Simulation summary

r2SCAN gives the (010) surface of ordered Hg₀.₅Zn₀.₅S [No. 26] (6.9 Å thick film) a theoretical minimum direct band gap of 1.656 eV.